Simulation summary

Compound & Space group & System & Theory & Remark & Result \\
\hline
AlInNSb & No. 156 & (11$\bar{2}$0)-oriented surface, 3.9 Å film & PBEsol & - & ionization energy 5.14 eV \\
Cr2SiO4 & Fdd2 & B substituting for Si, 1 in 4 & PBEsol & - & total magnetic moment per cell 1 Bohr magnetons; largest on-site spin moment 3.926 Bohr magnetons \\
GeBiSb$_{3}$Se$_{7}$ & No. 156 & Sn substituting for Sb (Sn$_{\mathrm{Sb}}$) (site 2 of 3), 1 in 12 & r²SCAN+rVV10 & - & cell length a 4.035 Å; c 22.54 Å; mean distance between the dopant and its 6 nearest neighbours 2.897 Å; ΔV$_{atom}$/V$_{atom}$ -0.528 % \\
MoWSe$_{3}$Te & No. 156 & S substituting for Se (S$_{\mathrm{Se}}$) (site 1 of 3), 1 in 12 & PBE0@PBE & - & calculated widest DOS gap near the Fermi level E$_{F}$ 1.734 eV; calculated energy gap between occupied and unoccupied states 1.734 eV \\
Ga$_{3}$CuLa & No. 107 & neutral Ga vacancy (V$_{\mathrm{Ga}}$) (5-fold site), 25-atom cell, from the pure elements & PBEsol & - & formation energy E$_{f}$ 1.94 eV \\
BiInSe3 & R3m & sheet, 2 layers & HSE06@PBE & doubtful & conduction band minimum below the vacuum level 4.38 eV \\
Ge5SSe2Te2 & Cm & (010) surface, 6.0 Å film & PET-OMat-S (machine-learned potential) & doubtful: the cell's symmetry or starting geometry may have kept it from a lower structure & surface energy γ 0.33 J m⁻² \\
SbI$_{4}$ & No. 74 & - & LDA & doubtful & N(E) within ~0.4 eV of E$_{F}$ 0.668 states/eV per atom \\
Pb$_{4}$SO$_{3}$ & No. 6 & - & rVV10 & doubtful: the cell and its end members may not have kept one structure & mixing energy relative to PbO and PbS in the Pbcm structure 152.5 meV/atom \\
La$_{2}$BC$_{3}$ & No. 38 & - & r2SCAN & - & mean nearest-neighbour distance of B 1.390 Å \\
hexagonal Laves phase Cr$_{2}$Ta & - & (10$\bar{1}$0)-oriented surface, 4.2 Å film & r2SCAN & doubtful: it includes the strain energy of another functional's geometry & surface energy γ 3.57 J m⁻² \\
Ni2GeSi & Pmn21 & (100) surface, 5.1 Å film & PBE & - & workfunction 4.50 eV \\